r2SCANh gives MgZn₇Ga₁₆Ge₈N₃₂ in I4̄2m a volume of 11.3 Å³/atom.

r²SCAN gives BiTa₃O₉ (001) in Pnma a surface energy of 1.51 J/m2.

HSE06 gives CaSn(BO₃)₂ in R3̄ a least vertical distance from the electrons' band to the next, near its edge, in HSE06, up to 5 eV of 2.70 eV.

r2SCAN, at 300 K with vibrations gives Ru₂Rh in Cmcm a volume at 300 K with vibrations by r2SCAN of 13.65 Å³ per atom.

rev-vdW-DF2 predicts that niobium trisulfide-HP in P2₁/m has a volume of 18.6 Å³/atom.

r²SCAN predicts that Ti₂CH in R3̄m has a net magnetic moment of 0.00 μB/atom.

r2SCAN+rVV10 gives La₃SnSi in Cmmm a formation energy of -0.77 eV/atom.

r²SCAN predicts that ZnZr₄N₃ in P6₃/mmc has a volume of 14.1 Å³/atom.

r²SCAN predicts that a neutral N vacancy in Ba2Ni2CuN2 in Cmce (N-rich) has a formation energy of 2.40 eV.

r²SCAN gives the (-111) surface of Ca7PbZn24O32 in P1 a surface energy of 0.76 J/m2.

r2SCAN+U+rVV10 gives Ni₇CrO₁₆ in P3̄m1 a bulk modulus of 83 GPa.

r²SCAN predicts that Fe₄CoGa₂ in R3̄m has a volume of 12.1 Å³/atom.